Calculations on Y3AlIn2O9 in Cc with GGA-PBEsol yield a mean electron effective mass of 0.41 electron masses. With vdW-DF2, we obtain for stannite Ag₂ZnSiS₄ a mean electron effective mass of 0.16 electron masses. With HISS, we obtain for ordered Sr₁.₅Ca₁.₅Ga₂As₄ in #5 a mean electron effective mass of 0.35 electron masses. With mBEEF, we obtain for YBi3O4Se2 in Amm2 (remark: doubtful) a mean electron effective mass of 0.34 electron masses. With r2SCAN+D3(BJ), we obtain for Cs₂BaZn₂Se₄ in #12 a mean electron effective mass of 0.27 electron masses. With HISS+SOC, we obtain for ordered In₀.₅Ga₂.₅BP₄ in #160 a mean electron effective mass of 0.26 electron masses. Calculations on KSc₂NbO₆ in #146 with r2SCAN+D3(BJ) (remark: doubtful) yield a mean electron effective mass of 3.44 electron masses. With mBJ, we obtain for B₄AsP₃ in #8 (remark: doubtful) a mean electron effective mass of 0.33 electron masses. With HSE06+D3(BJ), we obtain for Cu2TiCl6 in R3 (remark: doubtful) a mean electron effective mass of 3.20 electron masses. With r²SCAN, we obtain for MgGa2S2Te2 in C2 (remark: doubtful) a mean electron effective mass of 0.27 electron masses. With GGA-PBEsol, we obtain for ZrSi2C3 in Imm2 (remark: doubtful: the gap is so narrow that the bands may be inverted) a mean electron effective mass of 0.32 electron masses. Calculations on ZrVBr₆ in #162 with optPBE-vdW (remark: doubtful) yield a mean electron effective mass of 0.87 electron masses. Calculations on AcHgO₆I in #149 with GGA-PBEsol yield a mean electron effective mass of 0.43 electron masses. Calculations on Cd₆S₃Se₂Te in #157 with r²SCAN yield a mean electron effective mass of 0.13 electron masses. Calculations on MgGeAs₂ in #33 with rev-vdW-DF2 yield a mean electron effective mass of 0.08 electron masses. Calculations on Cs₂AlH₅ in #123 with PBEsol+D3(BJ) yield a mean electron effective mass of 0.46 electron masses. Calculations on La₅AgS₈ in #216 with r²SCAN yield a mean electron effective mass of 0.71 electron masses. Calculations on ordered PbSnTeS₀.₅Se₀.₅ in #8 with EV93 yield a mean electron effective mass of 0.18 electron masses. Calculations on Ca₃SbBr₂Cl in #123 with WC yield a mean electron effective mass of 0.37 electron masses. Calculations on Li₄CuNCl₂ in #71 with r²SCAN (remark: doubtful) yield a mean electron effective mass of 0.46 electron masses. Calculations on SrGe₂S₃ in #164 with SCAN yield a mean electron effective mass of 0.26 electron masses. Calculations on K4SiGeAs4 in I222 with GGA-PBEsol yield a mean electron effective mass of 1.08 electron masses. With GGA-PBEsol, we obtain for Sn₆Si₅Ge in #8 (remark: doubtful: it relaxed to a cell whose proportions differ from the given one's by over 8%) a mean electron effective mass of 0.12 electron masses. Calculations on NaLiBaSnO₄ in #82 with r²SCAN yield a mean electron effective mass of 0.43 electron masses.